PdMn₂ (space group #62)
functional: r²SCAN
maximum on-site magnetic moment: 4.00 μB
saturation magnetisation μ_0M_s: 0.05 T
unsigned degree of spin polarisation at E_F: 13 %
magnetic energy difference ΔE = E_other − E_FM (lowest-energy other order): -158 meV per magnetic atom

CaCu3O4 (space group Pm-3n)
functional: r2SCAN+U
magnetic energy difference ΔE = E_other − E_FM (lowest-energy other order): -74 meV per magnetic atom

SnGaV₂ (space group #129)
functional: r²SCAN
mass density: 7.21 g/cc
energy relative to competing phases: 152 meV/atom
cohesive energy: 3.92 eV atom⁻¹
N(E_F): 0.35 per eV per atom

MnK₃O₃ (space group #14)
functional: a test of r2SCAN's magnetic order (no splitting calculated)
HSE06 mean altermagnetic band splitting: 0.000 eV